Computed values

Ti6V6MnCu2 [Fmmm] was studied in hybrid DFT (HSE06) (remark: doubtful: it includes the strain energy of another functional's geometry), where its alloy formation enthalpy from the I4/mmm parent compounds Ti2V2Mn and Ti2V2Cu equals 18.82 meV/atom.
Within BEEF-vdW, Ti6V6Mn2Cu [Fmmm] (remark: doubtful: it includes the strain energy of another functional's geometry) is found to have an alloy formation enthalpy from the I4/mmm parent compounds Ti2V2Mn and Ti2V2Cu of 4.267 meV/atom.